We ran DFT (PBEsol) on CdHgSSe [Ima2, no. 46] (+3% biaxial strain in the (001) plane) and found that its mean atomic volume is 27.1 Å³ per atom.

We ran WC on PbSn₂ZnTe₄ [Pmm2, no. 25] and found that its mean atomic volume is 29.7 Å³ per atom.

We ran MACE-MPA-0 (machine-learned potential) on Pb2Al2O5 [Immm] and found that its mean atomic volume is 21.5 Å³ per atom.

When Y4PtAl3 [Pmm2] is calculated with PET-OMat-S (machine-learned potential), the mean atomic volume is 24.1 Å³ per atom.